* bcc-W(110)/4-monolayer bcc-Ta(110)/bcc-W(110) stack, bottom-up layer order, up to 2.7% applied strain, close-packed rows parallel: PBEsol + SOC + Landauer transport (remark: the same calculation in r2SCAN missed its lab check on sharp joins of pure metals; an idealized interface) specific resistance 1.47 fΩ m², 1 − T̄ (T̄ = mean electron transmission probability) 51.6 %, specific Landauer conductance (per unit area) 0.3520 ×10¹⁵ S/m²
* the gas-phase reaction Y(OMe)3 + NH3 → Y(NH2)(OMe)2 + MeOH: ωB97M-V (remark: not checked against measurements; the saddle lies below the separated products; the reactants first form a complex; the barrier from the reactants' complex may be much higher) one-step barrier height in enthalpy at 298 K with respect to the free reactants -26.3 kJ/mol, Gibbs free energy of activation at 298 K and 1 bar (one step, relative to separated reactants) 24 kJ/mol, Gibbs free energy of activation at 500 K and 1 bar (one step, relative to separated reactants) 59 kJ/mol, Gibbs free energy of activation at 700 K and 1 bar (one step, relative to separated reactants) 94 kJ/mol, entropy change from separated reactants to the transition state of one step (298 K, 1 bar) -169 J/(mol K)